First-principles data

| Compound | Symmetry | Case | Method | Remark | Result |
|---|---|---|---|---|---|
| BiSe2 | C2/m | - | vdW-DF-cx | - | ΔE_f -0.30 eV atom⁻¹ |
| PbBi4S7 | Cm | - | r2SCAN+rVV10 | - | ΔE_f -0.48 eV atom⁻¹ |
| BiSc3S6 | Pnma | - | r2SCAN+rVV10 | with spin-orbit coupling | E_hull (compound itself excluded from the hull) 41 meV/atom |
| h-ditungsten trinitride | - | - | r2SCAN+D4 | - | mass density 12.12 g/cm3; E_hull (compound itself excluded from the hull) 383 meV/atom; total density of states (TDOS) at E_F 0.37 per eV per atom |
| In7NbSe20 | P1 | - | r2SCAN+rVV10 | - | V/N 28.1 Å³ per atom |
| Fe2Co | I4/mmm | (001) surface | r²SCAN | - | surface formation energy 2.85 J/m² |
| KSn3Te4 | Cmmm | (221) surface plane | r2SCAN+rVV10 | - | surface formation energy 0.31 J/m² |
| Zr5NiSb3 | P6_3/mcm | - | PBEsol | - | net magnetization 0.00 μB/atom |
| La9Al3N2 | P-3m1 | - | r²SCAN | - | V/N 28.0 Å³ per atom |
| TiTa4S10 | R3m | - | r2SCAN+rVV10 | - | ΔE_f -1.24 eV atom⁻¹ |
| TaTe5 | Cmcm | (041) surface plane | r²SCAN | - | workfunction 4.35 eV |
| Na2MnSnO4 | P2/m | - | r2SCAN+U | - | calculated bandgap energy 0.94 eV |
| Ca2Pd3Ge | R-3m | (10-11) surface | r2SCAN+rVV10 | - | surface formation energy 1.29 J/m² |
| PN5S3F2 | R3m | - | r2SCAN+rVV10 | - | ΔE_f -0.22 eV atom⁻¹ |
| Ag2Al2TeS3 | C2 | - | r2SCAN+rVV10 | - | G-modulus 17 GPa; modulus of elasticity 47 GPa |
| Hf3O3N2 | Cmcm | - | r²SCAN | - | bulk elastic modulus 194 GPa |
| LuPt2Cu3 | P6/mmm | (11-20) surface | r2SCAN+rVV10 | - | surface formation energy 1.97 J/m² |
| Zr3Cu4Si2 | P-62m | - | r²SCAN | - | mass density 7.00 g/cm3; E_hull (compound itself excluded from the hull) -13 meV/atom; cohesive energy per atom 5.23 eV atom⁻¹; total density of states (TDOS) at E_F 0.37 per eV per atom |
| Ru2Be2Ga | P4/mbm | - | r²SCAN | - | ΔE_f -0.44 eV atom⁻¹ |
| Ga4GeC4 | P6_3mc | - | r²SCAN | - | G-modulus 116 GPa; modulus of elasticity 278 GPa |
| LuGaO3 | P6_3cm | - | HSE06 | - | calculated minimum direct band gap 4.60 eV; calculated electronic band gap E_g with SOC included 4.56 eV |
| Lu8Ge3VO20 | P1 | - | r²SCAN | the magnetic order is undecided | largest local moment 0.70 Bohr magnetons; saturation magnetic polarisation J_s 0.03 T; E(lowest non-FM order) − E(FM) 0.0 meV per magnetic atom |
| Mn2FeWO6 | R3 | - | r²SCAN | with most of the surface rearranged | elongation of the equilibrium crystal habit 1; ⟨γ⟩_Wulff 0.844 J/m² |
| Bi2Ga4S9 | P2_1/m | (101) surface plane | r2SCAN+rVV10 | about 1.6 eV more on a face of like energy | semi-local DFT electron affinity (EA) 3.44 eV; E_vac − E_VBM (semilocal DFT) 5.09 eV |
| Sr2La2O5 | Cmce | - | the study of doping limits (r2SCAN, against HSE06's band edges) | - | n-type pinning energy below the CBM 0.72 eV; p-type pinning energy relative to the VBM 1.43 eV |
| Hf14ZrMoO32 | P1 | - | r²SCAN | - | V/N 11.5 Å³ per atom |
| Cd4GeSe6 | Cc | (001) surface plane | r2SCAN+rVV10 | - | surface formation energy 0.48 J/m² |
| Nb3Te | Pm-3n | - | r²SCAN | - | V/N 18.3 Å³ per atom |
| ZnAlON | Pmc2_1 | - | r²SCAN | - | net magnetization 0.00 μB/atom |
| NaV3O8 | P21/m | - | DD-r2SCANH | - | calculated bandgap energy 4.31 eV |
| In2GeS | I-42d | - | the study of doping limits (r2SCAN, against HSE06's band edges) | - | n-type pinning energy below the CBM -0.70 eV; p-type pinning energy relative to the VBM 0.42 eV; lower of the n-type and p-type doping limits -0.70 eV |
| Tm10S19 | P4_2/n | - | r2SCAN+rVV10 | - | G-modulus 57 GPa; modulus of elasticity 143 GPa |